HISS run on a Ga vacancy near the interface of Al2O3 on As-terminated In0.5Ga0.5As(001), 2.4 Å into the In0.5Ga0.5As from interface 2, the lower As-terminated (001) face of In0.5Ga0.5As against Al2O3, at a site bonded to 4 As (remark: one site in one model; one charge is only metastable; the defect moves or rebonds away from this site; not converged with the cell's size; the same calculation in HSE06 missed its lab check) finished: Et − Ev (+2/+1), In0.5Ga0.5As = -0.45 eV, Et − Ev (+1/-1), In0.5Ga0.5As = 1.04 eV, Et − Ev (-1/-2), In0.5Ga0.5As = 1.49 eV, Et − Ev (-1/-3), In0.5Ga0.5As = 1.24 eV